Calculated properties

We ran PBEsol on the V_{Zn}× defect (site 4 of 5) in monoclinic Hg₃Zn₅SSe₇ (space group Pm, No. 6) (32 atoms per supercell, pure elements as reference) and found that its ΔE_f is 2.8 eV. We ran PBEsol on the V_{As}× defect in rhombohedral Al₅PAsSb₃ (space group R3m, No. 160) (40 atoms per supercell, pure elements as reference) and found that its ΔE_f is 3.3 eV. When the V_{O}× defect in tetragonal La₄In₂O (space group I4/mmm, No. 139) (35 atoms per supercell, pure elements as reference) is calculated with r2SCAN, the ΔE_f is 6.3 eV. When the Pᵢ× defect in orthorhombic InAl₅P₆ (space group C222, No. 21) (24 atoms per supercell, pure elements as reference) is calculated with r2SCAN, the ΔE_f is 3.6 eV. When the As_{Se}× defect (site 1 of 2) in monoclinic Y₆GaAs₂Se₃ (space group C2/m, No. 12) (36 atoms per supercell, pure elements as reference) is calculated with r2SCAN, the ΔE_f is 0.6 eV. We ran r2SCAN on the Nb_{Na}× defect (14-fold site) in orthorhombic Na₃NbS₂Se₂ (space group Fmm2, No. 42) (32 atoms per supercell, pure elements as reference) and found that its ΔE_f is 3.1 eV. When the Heᵢ× defect in orthorhombic YLuS₃ (space group Cmcm, No. 63) (30 atoms per supercell, pure elements as reference) is calculated with PET-MAD-S 1.6+D3(BJ) (machine-learned potential), the ΔE_f is 1.4 eV. When the Ag_{Li}× defect in tetragonal LiSr₂AgO₄ (space group P4/mmm, No. 123) (32 atoms per supercell, pure elements as reference) is calculated with HSE06 (remark: doubtful: it includes the strain energy of another functional's geometry), the ΔE_f is 3.5 eV. When the As_{Cl}× defect in tetragonal Ca₃AsClBr₂ (space group P4/mmm, No. 123) (28 atoms per supercell, pure elements as reference) is calculated with PBEsol, the ΔE_f is 4.7 eV. We ran PET-MAD-S 1.6 (machine-learned potential) on the Pdᵢ× defect in tetragonal PdAu₁₂Ag₃ (space group P4/mmm, No. 123) (32 atoms per supercell, pure elements as reference) and found that its ΔE_f is 3.2 eV. We ran r2SCAN on the Alᵢ× defect in triclinic In₃Al₃PAs₅ (space group P1, No. 1) (36 atoms per supercell, pure elements as reference) (remark: doubtful) and found that its ΔE_f is 3.5 eV. When the V_{Zn}× defect in trigonal MgCdZnSe₃ (space group P3m1, No. 156) (54 atoms per supercell, pure elements as reference) is calculated with PBEsol (remark: doubtful), the ΔE_f is 3.3 eV. We ran HSE06 on the Hᵢ× defect in trigonal KNiAu₃C₆N₆ (space group P312, No. 149) (34 atoms per supercell, pure elements as reference) (remark: doubtful: it includes the strain energy of another functional's geometry) and found that its ΔE_f is 1.6 eV. We ran LDA on the Cuᵢ× defect in monoclinic Mg₂ZnN₂ (space group C2/m, No. 12) (40 atoms per supercell, pure elements as reference) (remark: doubtful: it includes the strain energy of another functional's geometry) and found that its ΔE_f is 1.8 eV. When the Krᵢ× defect in anticotunnite Cs₂S (48-atom cell, Cs-rich growth conditions) is calculated with WC (remark: doubtful: it includes the strain energy of another functional's geometry), the ΔE_f is 1.1 eV. When the Pt_{Cu}× defect in rhombohedral Pt₃Cu₂ (space group R3̄m, No. 166) (35-atom cell, Cu-rich growth conditions) is calculated with SCAN+rVV10 (remark: doubtful: it includes the strain energy of another functional's geometry), the ΔE_f is 0.4 eV. We ran SOGGA on a neutral Co vacancy in RhCoP (space group P4/nmm) (24-atom cell, from the pure elements) (remark: doubtful: it includes the strain energy of another functional's geometry) and found that its ΔE_f is 1.3 eV. When the V_{Ge}× defect in monoclinic Na₆CdGe₂ (space group C2/m, No. 12) (36 atoms per supercell, pure elements as reference) is calculated with AM05 (remark: doubtful: it includes the strain energy of another functional's geometry), the ΔE_f is 1.1 eV. We ran r2SCAN on a neutral Ta vacancy (site 2 of 2) in Ta4WMo5 (space group P4/mmm) (40-atom cell, from the pure elements) and found that its ΔE_f is 5.1 eV. We ran LDA on a neutral Mg vacancy (site 2 of 3) in Mg3Cd5Te8 (space group Pm) (32-atom cell, from the pure elements) (remark: doubtful: it includes the strain energy of another functional's geometry) and found that its ΔE_f is 3.9 eV. When a neutral Ta-on-V antisite in TaVW4Mo2 (space group P-4m2) (32-atom cell, from the pure elements) is calculated with HSE06 (remark: doubtful: it includes the strain energy of another functional's geometry), the ΔE_f is -0.1 eV. We ran r²SCAN+SOC on the V_{Ir}× defect in tetragonal LaTi₂Ir₂ (space group I4/mmm, No. 139) (25 atoms per supercell, pure elements as reference) (remark: doubtful: it includes the strain energy of another functional's geometry) and found that its ΔE_f is 4.1 eV. We ran LDA on the Cu_{Sc}× defect (next to 3 Cu, 4 Ni and 1 Pd) in rhombohedral Sc₄PdNi₂Cu (space group R3̄m, No. 166) (32 atoms per supercell, pure elements as reference) (remark: doubtful: it includes the strain energy of another functional's geometry) and found that its ΔE_f is 1.6 eV. When the V_{Nb}× defect (site 1 of 3) in rhombohedral Nb₇Rh (space group R3̄m, No. 166) (32-atom cell, Rh-rich growth conditions) is calculated with HSE06 (remark: doubtful: it includes the strain energy of another functional's geometry), the ΔE_f is 3.6 eV. When the V_{Ga}× defect (site 1 of 3) in tetragonal Y₂RuPt₃Ga₄ (space group P4̄m2, No. 115) (30 atoms per supercell, pure elements as reference) is calculated with PBEsol, the ΔE_f is 1.7 eV. We ran AM05 on the Al_{Ag}× defect in tetragonal TiCoAgAl (space group P4mm, No. 99) (32 atoms per supercell, pure elements as reference) (remark: doubtful: it includes the strain energy of another functional's geometry) and found that its ΔE_f is -0.1 eV. We ran r²SCAN+SOC on the Brᵢ× defect in monoclinic Ba₄PtPdBr₂ (space group P2/m, No. 10) (32 atoms per supercell, pure elements as reference) (remark: doubtful: it includes the strain energy of another functional's geometry) and found that its ΔE_f is -2.3 eV. When a neutral Pt-on-Ge antisite (site 2 of 3) in Sr2Pt3InGe4 (space group P-4m2) (30-atom cell, from the pure elements) is calculated with PET-OMAD-S (machine-learned potential), the ΔE_f is 0.9 eV. We ran LDA on the V_{C}× defect in hexagonal HfZrCGe (space group P6̄m2, No. 187) (32 atoms per supercell, pure elements as reference) (remark: doubtful: it includes the strain energy of another functional's geometry) and found that its ΔE_f is 3.3 eV. When a neutral Ti vacancy in TiIrAl3 (space group Pm-3m) (30-atom cell, from the pure elements) is calculated with r2SCAN, the ΔE_f is -0.2 eV. We ran PBEsol on the Ni_{Mg}× defect (next to 3 Hf, 1 Mg and 12 Ni) in monoclinic Mg₃HfNi₈ (space group Cm, No. 8) (36 atoms per supercell, pure elements as reference) and found that its ΔE_f is 0.6 eV. We ran r²SCAN+SOC on the Te_{Ge}× defect (site 1 of 3) in monoclinic ordered Sn₀.₅Ge₀.₅Te (space group C2, No. 5) (36 atoms per supercell, pure elements as reference) (remark: doubtful: it includes the strain energy of another functional's geometry) and found that its ΔE_f is 0.7 eV.